[r2SCAN+rVV10] F-passivated Si(111), reaction H(g) + F* → HF(g) (abstraction by a radical) at a surface Si atom, cell cross-section 1.15 nm² parallel to the surface: H-F distance at the transition state (a bond that the reaction forms) = 1.24 Å, Si-F distance at the transition state (a bond that the reaction breaks) = 1.80 Å, lower bound on the transition state's imaginary frequency = 1428 cm-1